gaseous MgEt(NH2), name: amido(ethyl)magnesium by ωB97M-V without VV10//ωB97X-D3(BJ) (remark: not checked against measurements) => mean static electronic polarizability 9.43 Å³
gaseous SnCl2(OH)2, name: dichlorodihydroxotin by ωB97M-V without VV10//ωB97X-D3(BJ) (remark: not checked against measurements) => mean static electronic polarizability 10.8 Å³
gaseous ZrCl2(NH2)2, name: diamidodichlorozirconium by ωB97M-V without VV10//ωB97X-D3(BJ) (remark: not checked against measurements) => mean static electronic polarizability 13.2 Å³
gaseous Ru(CO)3(NMe3), name: tricarbonyl(trimethylamine)ruthenium by ωB97M-V without VV10//ωB97X-D3(BJ) (remark: not checked against measurements) => mean static electronic polarizability 19.7 Å³
gaseous CuCl(NH2), name: amidochlorocopper by ωB97M-V without VV10//ωB97X-D3(BJ) (remark: not checked against measurements) => mean static electronic polarizability 9.51 Å³
gaseous MgH2, name: magnesium dihydride by ωB97M-V without VV10//ωB97X-D3(BJ) (remark: not checked against measurements) => mean static electronic polarizability 5.13 Å³
gaseous Sn(NEtMe)3, name: tris(ethylmethylamido)tin by ωB97M-V without VV10//ωB97X-D3(BJ) (remark: not checked against measurements) => mean static electronic polarizability 29.5 Å³
gaseous RuF3(OH), name: trifluoro(hydroxo)ruthenium by ωB97M-V without VV10//ωB97X-D3(BJ) (remark: not checked against measurements; a ground state's spin is unsure) => mean static electronic polarizability 7.01 Å³
gaseous HCHO, name: formaldehyde by ωB97M-V without VV10//ωB97X-D3(BJ) (remark: not checked against measurements) => mean static electronic polarizability 2.64 Å³
gaseous SiMe3Cl, name: chlorotrimethylsilane by ωB97M-V without VV10//ωB97X-D3(BJ) (remark: not checked against measurements) => mean static electronic polarizability 11.6 Å³
gaseous NI3, name: nitrogen triiodide by ωB97M-V without VV10//ωB97X-D3(BJ) (remark: not checked against measurements) => mean static electronic polarizability 16.8 Å³
gaseous MnF, name: manganese monofluoride by ωB97M-V without VV10//ωB97X-D3(BJ) (remark: not checked against measurements) => mean static electronic polarizability 6.97 Å³